Computed values

reaction ring-C6* → chain-C6* on Si-terminated tetragonal MoSi2(112), chain-C6: a chain of bare carbon atoms, ring-C6: a ring of bare carbon atoms by harmonic transition-state theory on RPBE//rev-vdW-DF2 (remark: a pose that displaces a surface atom is lower; the surface itself rearranges) => log10 of the rate constant of the forward reaction in s⁻¹ at 200 °C 3.9, log10 of the rate constant of the forward reaction in s⁻¹ at 300 °C 5.5, log10 of the rate constant of the forward reaction in s⁻¹ at 400 °C 6.7
amorphous InGaZnO4, O atom (bonded to 1 In, 1 Ga and 1 Zn at 1.83 to 2.18 Å), defect-free, quenched sample 1 by r²SCAN (remark: such values missed their lab check; a learned potential made the glass) => ¹⁷O quadrupole coupling C_Q (eQV_zz/h) 2.78 MHz, η (EFG) 0.29
pair of neutral Sc and Sr atoms in vacuum, ΔE = E_pair − ΣE_atom, lowest electronic state identified by scalar-relativistic LDA (remark: not checked against measurements) => interaction energy at a separation of 0.25 Å 8519.4 eV, interaction energy at a separation of 0.3 Å 5597.9 eV, interaction energy at a separation of 0.35 Å 3898.6 eV, interaction energy at a separation of 0.4 Å 2690.5 eV, interaction energy at a separation of 0.45 Å 1903.2 eV, interaction energy at a separation of 0.5 Å 1392.2 eV
B₆Ta₅ (Cmmm), structure optimized with r2SCAN, axes chosen so that b > c > a by HSE => G/A (ballistic) across (001) 0.557 ×10¹⁵ S/m², G/A (ballistic) across (100) 0.597 ×10¹⁵ S/m², G/A (ballistic) across (010) 0.544 ×10¹⁵ S/m², G/A (ballistic) across (110) 0.598 ×10¹⁵ S/m², G/A (ballistic) across (101) 0.567 ×10¹⁵ S/m², G/A (ballistic) across (011) 0.556 ×10¹⁵ S/m²